Simulation summary

Calculations on Sb4S4I3Cl (space group Cm) (on the lattice of Sb4Se4I3Cl) with GW (G₀W₀@r2SCAN) yield a computed E_g of 1.75 eV.
With MACE-MPA-0+D3(BJ) (machine-learned potential), we obtain for orthorhombic Bi6 Ca4 O13 (space group Amm2, orthorhombic) (pressure: 20 GPa) a lowest zone-centre optic mode frequency (negative when imaginary) of 63.57 cm^-1.
Calculations on tetragonal ordered CaZr₀.₅Ti₀.₅N₂ (space group P4mm, tetragonal) with DFT (LDA) (remark: doubtful) yield a m_e* of 0.29 mₑ.
Calculations on rhombohedral Pb2 S1 Sc2 Te4 (space group R3m, rhombohedral) with rVV10 yield a formation energy of -0.80 eV per atom.